Crystal & Symmetry & Case & Theory & Remark & Result \\
\hline
W$_2$MoS$_3$Se$_3$ & - & 2D form, +2.4% in-plane uniaxial strain perpendicular to the shortest lattice vector & GFN1-xTB (tight binding) & - & energy difference ΔE with respect to the unstrained lattice 5.096 meV/atom; uniaxial stress as force per unit width (positive for tension) 2.161 N/m \\
4H-silicon carbide & P6$_3$mc & (0001) plane strained biaxially by -4.5% & DFT-LDA & - & energy difference ΔE with respect to the unstrained lattice 88.47 meV/atom; mean biaxial stress (tension positive) -33.32 GPa \\
Hf$_2$ZrTi$_3$H$_6$ & Pm & +2.4% uniaxial deformation along [001], cell otherwise fixed & SevenNet-0 (machine-learned potential) & - & energy difference ΔE with respect to the unstrained lattice 3.668 meV/atom; uniaxial stress (tension positive) 4.180 GPa \\
zirconium titanate (ZrTiO$_4$) & P2/c & (010) plane strained biaxially by +1% & BLYP & doubtful: it includes the strain energy of another functional's geometry & energy difference ΔE with respect to the unstrained lattice -4.648 meV/atom \\
α-V2O5 & Pmmn & +1% biaxial strain in the (100) plane, other dimensions held & PET-OMat-S (machine-learned potential) & doubtful: it relaxed to a cell whose proportions differ from the given one's by over 8% & energy difference ΔE with respect to the unstrained lattice 0.919 meV/atom; mean biaxial stress (tension positive) 1.024 GPa \\
MgBi2TiO6 & R-3 & -1.5% biaxial strain in the (0001) plane & DFT (PBEsol) & - & energy difference ΔE with respect to the unstrained lattice 5.249 meV/atom; mean biaxial stress (tension positive) -4.340 GPa \\
Ge$_3$Si & C2/m & (100) plane strained biaxially by +1.6% & PET-OMAD-S (machine-learned potential) & - & energy difference ΔE with respect to the unstrained lattice 5.394 meV/atom; mean biaxial stress (tension positive) 2.393 GPa \\
BaPbZr2O6 & Pmm2 & -1.6% uniaxial strain along [001] & DFT (PBE) & - & energy difference ΔE with respect to the unstrained lattice 2.055 meV/atom; uniaxial stress (tension positive) -2.878 GPa \\
Fe$_2$CoNi & P4mm & +1.5% strain applied along the [110] axis & MEAM (force field) & - & energy difference ΔE with respect to the unstrained lattice 1.091 meV/atom; uniaxial stress (tension positive) 2.100 GPa \\
LaYAl$_2$O$_6$ & I$\bar{4}$2m & +1.6% strain applied along the [100] axis & PET-OMat-S (machine-learned potential) & - & energy difference ΔE with respect to the unstrained lattice 2.325 meV/atom; uniaxial stress (tension positive) 4.243 GPa \\
Cd$_7$ZnSe$_8$ & P3m1 & shear strain of +3.6% between the [11$\bar{2}$0] and [0001] directions & Stillinger-Weber (force field) & - & energy difference ΔE with respect to the unstrained lattice 2.981 meV/atom; shearing stress 0.989 GPa \\
Al$_3$PAsSb & Cm & (001) plane strained biaxially by +3% & DFT (PBE) & - & energy difference ΔE with respect to the unstrained lattice 15.86 meV/atom; mean biaxial stress (tension positive) 3.329 GPa \\
KBiRu2O6 & Imm2 & -1.5% uniaxial strain along [001] & SevenNet-l3i5 (machine-learned potential) & - & energy difference ΔE with respect to the unstrained lattice 0.814 meV/atom; uniaxial stress (tension positive) -1.429 GPa \\
InAl3N4 & Cm & -1.5% uniaxial strain along [010] & PET-MAD-S 1.6 (machine-learned potential) & - & energy difference ΔE with respect to the unstrained lattice 2.280 meV/atom; uniaxial stress (tension positive) -4.321 GPa \\
Ga$_2$Al$_3$As$_5$ & I$\bar{4}$m2 & (001) plane strained biaxially by -1.6% & CHGNet 0.3.0 (machine-learned potential) & - & energy difference ΔE with respect to the unstrained lattice 0.904 meV/atom; mean biaxial stress (tension positive) -0.389 GPa \\
Sr3Ca3Au2ZnHg & Amm2 & +2.4% biaxial strain in the (001) plane & PET-OMAD-S (machine-learned potential) & - & energy difference ΔE with respect to the unstrained lattice 4.976 meV/atom; mean biaxial stress (tension positive) 1.076 GPa \\
ScInN$_2$ & C2/m & shear strain of +1.12% between the [100] and [010] directions & DFT (PBEsol) & - & energy difference ΔE with respect to the unstrained lattice 0.473 meV/atom; shearing stress 1.134 GPa \\
W$_2$MoO$_9$ & Cmmm & +0.75% strain applied along the [001] axis & DFT (PBEsol) & - & energy difference ΔE with respect to the unstrained lattice 1.324 meV/atom; uniaxial stress (tension positive) 4.103 GPa \\
strontium dicarbide-II & C2/c & -2% strain applied along the [001] axis & DFT (PBE) & - & energy difference ΔE with respect to the unstrained lattice 0.443 meV/atom; uniaxial stress (tension positive) -0.317 GPa \\
MgZnO$_2$ & R$\bar{3}$m & -1% strain applied along the [11$\bar{2}$0] axis & MACE-MPA-0 (machine-learned potential) & - & energy difference ΔE with respect to the unstrained lattice 0.715 meV/atom; uniaxial stress (tension positive) -2.330 GPa \\
NaLi$_5$P$_2$ & P3m1 & (0001) plane strained biaxially by -1% & DFT (PBEsol) & - & energy difference ΔE with respect to the unstrained lattice 1.217 meV/atom; mean biaxial stress (tension positive) -1.042 GPa \\
In$_2$SeS & P$\bar{6}$m2 & (0001) plane strained biaxially by -1.6% & SevenNet-l3i5+D3(BJ) (machine-learned potential) & - & energy difference ΔE with respect to the unstrained lattice 4.282 meV/atom; mean biaxial stress (tension positive) -1.549 GPa \\
WMo & Pmmm & (100) plane strained biaxially by -3% & MACE-MPA-0 (machine-learned potential) & - & energy difference ΔE with respect to the unstrained lattice 58.48 meV/atom; mean biaxial stress (tension positive) -20.15 GPa \\
Mg$_2$SnGeO$_6$ & R3 & (11$\bar{2}$0) plane strained biaxially by +2% & DFT (PBE) & - & energy difference ΔE with respect to the unstrained lattice 7.523 meV/atom; mean biaxial stress (tension positive) 5.736 GPa \\